First-principles data

Crystal	Symmetry	Case	Theory	Remark	Result
Ba2LaTaO6	C2/m	+1% biaxial strain in the (001) plane	PW91	-	energy relative to the unstrained cell 1.602 meV/atom; mean in-plane stress, positive in tension 1.584 GPa
BaSrTi2O6	Pm	-3% uniaxial strain along [100]	rigid-ion Morse (force field)	doubtful	energy relative to the unstrained cell 5.658 meV/atom; uniaxial stress, positive in tension -5.003 GPa
Pb5CdTe6	C2/m	+2% uniaxial strain along [100], other dimensions held	DFT-PBEsol	-	energy relative to the unstrained cell 2.883 meV/atom; uniaxial stress, positive in tension 1.417 GPa
SiC	P3m1	under +1.12% shear between [0001] and [1-100]	GFN1-xTB (tight binding)	-	energy relative to the unstrained cell 0.513 meV/atom; shear stress 1.293 GPa
h-BN	-	uniaxial strain ∥ [1-100]: -0.8%	GFN1-xTB (tight binding)	-	energy relative to the unstrained cell 1.430 meV/atom; uniaxial stress, positive in tension -6.280 GPa
Au₅Bi	R32	uniaxial strain ∥ [1-100]: +0.8%	PET-MAD-S 1.6 (machine-learned potential)	doubtful: it relaxed to a cell whose proportions differ from the given one's by over 8%	energy relative to the unstrained cell 0.124 meV/atom; uniaxial stress, positive in tension 0.224 GPa
SnGe₃	P3m1	uniaxial strain ∥ [0001]: +2.4%	DFT (LDA)	-	energy relative to the unstrained cell 5.386 meV/atom; uniaxial stress, positive in tension 2.806 GPa
Pb₄Te₃Se	Pm-3m	uniaxial strain ∥ [110]: +1%	PET-MAD-S 1.6 (machine-learned potential)	-	energy relative to the unstrained cell 0.385 meV/atom; uniaxial stress, positive in tension 0.348 GPa
wurtzite AlN	P63mc	+0.8% biaxial strain in the (10-10) plane	MEAM (force field)	-	energy relative to the unstrained cell 1.245 meV/atom; mean in-plane stress, positive in tension 2.391 GPa
SrSi₂	P4₁32	(001)-plane biaxial strain: +1.5%	DFT-PBEsol	-	energy relative to the unstrained cell 2.309 meV/atom; mean in-plane stress, positive in tension 1.170 GPa
CoPdNi₂	C2/m	uniaxial strain ∥ [100]: +2%	EAM (force field)	-	energy relative to the unstrained cell 2.703 meV/atom; uniaxial stress, positive in tension 3.483 GPa
ZrCl₄	P2/c	uniaxial [100] strain of -3%, laterally clamped	optB88-vdW	-	energy relative to the unstrained cell 2.839 meV/atom; uniaxial stress, positive in tension -1.236 GPa
MnFe₂Ni₉	P-3m1	(0001)-plane biaxial strain: +3%	MEAM (force field)	-	energy relative to the unstrained cell 19.25 meV/atom; mean in-plane stress, positive in tension 8.454 GPa
Sb2S3	C2/m	-3% uniaxial strain along [100]	PBE+D3(BJ)	-	energy relative to the unstrained cell 2.308 meV/atom; uniaxial stress, positive in tension -1.068 GPa
BiSbSe₃	-	two-dimensional (2D) nanosheet, biaxial in-plane strain ε = -1.2%	DFT-PBE	-	energy relative to the unstrained cell 2.579 meV/atom; mean in-plane stress, positive in tension -1.085 N/m
PbSnGeTe4	-	sheet, +0.8% biaxial strain in its plane	PET-OMat-S (machine-learned potential)	-	energy relative to the unstrained cell 0.597 meV/atom; mean in-plane stress, positive in tension 0.513 N/m
SiGe	P3m1	(11-20)-plane biaxial strain: -1.5%	MACE-MPA-0 (machine-learned potential)	-	energy relative to the unstrained cell 5.048 meV/atom; mean in-plane stress, positive in tension -2.521 GPa
GeSi₃	P3m1	uniaxial strain ∥ [0001]: -0.8%	GFN1-xTB (tight binding)	-	energy relative to the unstrained cell 0.661 meV/atom; uniaxial stress, positive in tension -1.182 GPa
Ca₂AlTaO₆	I4/m	uniaxial strain ∥ [100]: -1%	SevenNet-l3i5 (machine-learned potential)	-	energy relative to the unstrained cell 0.793 meV/atom; uniaxial stress, positive in tension -2.225 GPa
wolframite-type ScNbO4	P2/c	-1% biaxial strain in the (001) plane	rSCAN	-	energy relative to the unstrained cell 2.500 meV/atom; mean in-plane stress, positive in tension -3.101 GPa
vacancy-ordered double perovskite Cs₂SnCl₆	-	(001)-plane biaxial strain: -0.75%	AM05	-	energy relative to the unstrained cell 0.233 meV/atom; mean in-plane stress, positive in tension -0.102 GPa
TaWMo2Se8	Cm	+2.25% uniaxial strain along [001]	PBE+D3(BJ)	-	energy relative to the unstrained cell 5.164 meV/atom; uniaxial stress, positive in tension 3.672 GPa
Cu₂InGaO₄	P-3m1	under +3.38% shear between [1-100] and [0001]	DFT (LDA)	-	energy relative to the unstrained cell 0.767 meV/atom; shear stress 0.594 GPa
CdSnS₂	R3m	uniaxial strain ∥ [1-100]: -1.5%	PET-OMAD-S+D3(BJ) (machine-learned potential)	-	energy relative to the unstrained cell 0.597 meV/atom; uniaxial stress, positive in tension -0.463 GPa
GdFeO3-type BaZrS₃	-	(010)-plane biaxial strain: -1.5%	PET-OMat-S (machine-learned potential)	-	energy relative to the unstrained cell 4.357 meV/atom; mean in-plane stress, positive in tension -1.854 GPa
Nb₅P₆	P6₃/mcm	(0001)-plane biaxial strain: +1.5%	PET-MAD-S 1.6 (machine-learned potential)	-	energy relative to the unstrained cell 4.501 meV/atom; mean in-plane stress, positive in tension 2.855 GPa
cubic ReO₃	-	(110) in-plane biaxial strain of +1.5%, no out-of-plane cell relaxation	PET-OMat-S (machine-learned potential)	-	energy relative to the unstrained cell 9.919 meV/atom; mean in-plane stress, positive in tension 7.533 GPa
HfFeGe	P-62m	(10-10) in-plane biaxial strain of -3%, no out-of-plane cell relaxation	PET-MAD-S 1.6 (machine-learned potential)	-	energy relative to the unstrained cell 36.62 meV/atom; mean in-plane stress, positive in tension -14.07 GPa
HfZrO4	Cmmm	+3% uniaxial strain along [001], other dimensions held	LAK	-	energy relative to the unstrained cell 15.41 meV/atom; uniaxial stress, positive in tension 13.13 GPa
Zr2Br5Cl3	P1	+1.2% biaxial strain in the (010) plane	DFT (LDA)	-	energy relative to the unstrained cell 0.947 meV/atom; mean in-plane stress, positive in tension 0.431 GPa
CdHgZnS3	Imm2	+4.5% shear strain between [001] and [100]	PET-MAD-S 1.6 (machine-learned potential)	-	energy relative to the unstrained cell 4.345 meV/atom; shear stress 1.296 GPa
Li₂BaTa₂O₇	I4/mmm	uniaxial [110] strain of +1.5%, laterally clamped	DFT-r2SCAN	-	energy relative to the unstrained cell 2.507 meV/atom; uniaxial stress, positive in tension 4.875 GPa